## hydroxylated monoclinic HfO$_{2}$($\bar{1}$11) surface (2.3 terminal OH/nm², 2.3 bridging OH/nm²), C atom (bonded to 2 H, C and Ga, and to Hf of the surface) of intact adsorbed GaEt3, coverage 0.76 per nm²
r2SCAN ΔSCF on r2SCAN+rVV10 geometries results
remark: not checked against measurements
core-level C 1s binding-energy shift (relative to C bonded to 2 H, C and Ga in gaseous GaEt3): -1.20 eV
initial-state part of the C 1s shift (relative to C bonded to 2 H, C and Ga in gaseous GaEt3): 0.06 eV
final-state (screening) part of the C 1s shift (relative to C bonded to 2 H, C and Ga in gaseous GaEt3): -1.26 eV

## gaseous NH2I, name: iodoamine
ωB97X-D3(BJ) results
distance between the central N atom and a coordinating H atom: 1.016 Å
d(N–I): 2.048 Å
bond angle ∠(H–N–H): 106 deg
θ_H-N-I: 105 deg